First-principles data

Mg4AuCu (I422) | AM05 | formation enthalpy -0.24 eV/atom
FrPtCl6 (R-3m) | HSE06 | formation enthalpy -0.76 eV/atom
ZrTi3C4 (Pmmm) | OFR2 | formation enthalpy -0.98 eV/atom
InGa2Al3As4Sb2 (Cm) | SOGGA | formation enthalpy -0.17 eV/atom
Sn3C3Pb2 (R3m) | PBEsol | formation enthalpy 0.77 eV/atom
BaTl2Te4 (Cccm) | PET-OMAD-S (machine-learned potential) | formation enthalpy -0.54 eV/atom
Cd3ZnS2Se2 (P3m1) | PBEsol | formation enthalpy -0.62 eV/atom
MgCdSn2O6 (Pm) | r²SCAN | formation enthalpy -1.88 eV/atom
Sn4PbSeTe4 (Cm) | PET-OMat-S (machine-learned potential) | formation enthalpy -0.35 eV/atom
CoCuSn8 (C222) | PBEsol | formation enthalpy -0.07 eV/atom
HfZr3C4 (I4/mmm) | optB88-vdW (remark: doubtful: it includes the strain energy of another functional's geometry) | formation enthalpy -1.04 eV/atom
MgZnGe2As4 (I-4) | r²SCAN+SOC | formation enthalpy -0.29 eV/atom